compound  space group  system  theory  remark  result
Co5Pd3  R3m, No. 160  under 5 GPa pressure  PBEsol  -  electronic density of states near the Fermi level (within about 0.2 eV) 1.041 states/eV per atom; spin polarization around the Fermi energy -66.80 %; largest local magnetic moment (spin contribution) 1.940 Bohr magnetons
CoRh3As4S4  R3, No. 146  -  PET-OMat-S (machine-learned potential)  -  ΔE_f -0.56 eV per atom
LiLuPtGe  F-43m  -  HSEsol  -  electron effective mass 5.64 m₀
AlGa4NAs4  R3m, No. 160  -  LDA  -  computed band gap 0.00 eV
Pd2Au2In3Sn  Pmm2, No. 25  same cell size and shape as Ni2Au2In3Sn  SOGGA  -  electronic density of states near the Fermi level (within about 0.2 eV) 0.326 states/eV per atom
V2CrFe  Fm-3m, No. 225  -  r2SCAN+SOC  doubtful: a missing or small moment may come from starting with too little spin, or none  electronic density of states near the Fermi level (within about 0.2 eV) 0.356 states/eV per atom
Hf3Te2Se  C2/m  -  rev-vdW-DF2  -  electronic density of states near the Fermi level (within about 0.4 eV) 0.567 states/eV per atom
Nb3Si5C6Ge2  P3m1, No. 156  -  rev-vdW-DF2  -  electronic density of states near the Fermi level (within about 0.4 eV) 0.338 states/eV per atom
HgInN3O6  R3, No. 146  -  SG4  -  harmonic mean of the directional hole effective masses 1.401 m₀
Zr6Ge2N  P-31m, No. 162  (11-20) in-plane biaxial strain of -1%  r²SCAN  -  electronic density of states near the Fermi level (within about 0.2 eV) 0.677 states/eV per atom; energy relative to the unstrained structure 1.344 meV atom⁻¹; ⟨σ_∥⟩ (tension positive) -1.384 GPa
Sc2SbS  R-3m, No. 166  -  MACE-MPA-0 (machine-learned potential)  -  bulk modulus B 70 GPa
CuPbF6  P3  -  LDA  doubtful: it includes the strain energy of another functional's geometry  ΔE_f -1.97 eV per atom
ZrTa3Si2  Fmm2, No. 42  -  SOGGA11  -  ΔE_f -0.52 eV per atom
HgPb2SnTe4  P2/m, No. 10  -  optB88-vdW  -  electronic density of states near the Fermi level (within about 0.2 eV) 0.214 states/eV per atom
Sc2PdSb3  P-4m2, No. 115  (001) in-plane biaxial strain of -0.75%  SevenNet-l3i5 (machine-learned potential)  doubtful: it relaxed to a cell whose proportions differ from the given one's by over 8%  average volume per atom 22.4 A^3/atom
ordered Hf0.5Zr0.5TiAs  Cmcm, No. 63  -  r²SCAN  -  electronic density of states near the Fermi level (within about 0.4 eV) 0.535 states/eV per atom; configurational energy (I4mm ordering taken as zero) -0.027 meV atom⁻¹
MgHgBeS3  P3m1, No. 156  -  PET-MAD-S 1.6+D3(BJ) (machine-learned potential)  -  softest optical mode frequency at q = 0 (negative if unstable) 16.25 1/cm
Li8Si  I4/mmm, No. 139  -  MS-B86bl  doubtful: it includes the strain energy of another functional's geometry  ΔE_f -0.08 eV per atom
MgSc2O4  Cmce  -  PBEsol  -  electron effective mass 1.11 m₀
MnBPb  P21/m, No. 11  -  PET-OMat-S (machine-learned potential)  -  ΔE_f 0.30 eV per atom
ordered Mg0.125Cd0.5Zn0.375S  P3m1, No. 156  +1.6% [0001] uniaxial strain  MACE-MPA-0 (machine-learned potential)  -  energy relative to the unstrained structure 1.571 meV atom⁻¹; axial stress under uniaxial loading (tensile positive) 1.350 GPa
Fe3Co3PdNi5  Pmm2, No. 25  under 8 GPa pressure  PET-OMat-S (machine-learned potential)  -  average volume per atom 10.7 A^3/atom
NaHoS2  R-3m  -  PBEsol  not the ground state  magnetization M 1.00 Bohr magnetons per atom
Ti8Ru3Cu5  P4mm, No. 99  -  r²SCAN  -  average volume per atom 14.4 A^3/atom